formula & case & method & remark & result \\
\hline
hydroxylated α-cristobalite SiO$_2$(101) (single silanols, 4.9 OH/nm²) & band of the O-H stretch of OH bonded to Si (one mode per cell) at the reacting site after the step O-HfI3* + NH3 → O-HfI2(NH2)* + HI (earlier: HfI4 binds at O-H and loses I as HI), 1.6 nm² supercell & DFT-PBEsol & not checked against measurements; another conformer than in r2SCAN+rVV10; the product may have lower forms; rough, from few k-points & infrared band strength per cell, summed over the two in-plane axes 370 km/mol \\
otherwise H-covered Si(110) & band of the umbrella of SiH3 bonded to Si (one mode per cell) at the reacting site after the step Si2H6(g) → Si2H5* + H* (at two bonded surface atoms (bare Si and bare Si)), 1.3 nm² cell & r²SCAN+rVV10 & not checked against measurements; the product may have lower forms & infrared intensity per cell for polarization perpendicular to the surface 32 km/mol \\
β-Si$_3$N$_4$(0001) with 6.0 NH$_2$/nm² and 6.0 NH/nm² & band of the N-H stretch of hydrogen-bonded NH bonded to two Si (the higher in wavenumber of 2 such; one mode per cell) at the reacting site before the step N-H* + N-Hf(NH2)3* → (N)2Hf(NH2)2* + NH3 (earlier: HfCl4 binds at N-H and loses Cl as HCl, then NH3 replaces the grafted group's Cl with NH2, releasing HCl (three times)), 1.5 nm² supercell & rev-vdW-DF2 & not checked against measurements & infrared intensity per cell for polarization perpendicular to the surface 13 km/mol \\
amorphous InGaZnO$_4$ with a surface OH density of 6.9 nm⁻² & band of the Al-Cl stretch of Cl bonded to Al (one mode per cell) at the reacting site before the step O-AlCl2* + H2O → O-AlCl(OH)* + HCl (earlier: AlCl3 monomer binds at O-H and loses Cl as HCl), 1.2 nm² supercell & rev-vdW-DF2 & not checked against measurements; one small patch, and a learned potential made the glass & infrared intensity per cell for polarization perpendicular to the surface 44 km/mol \\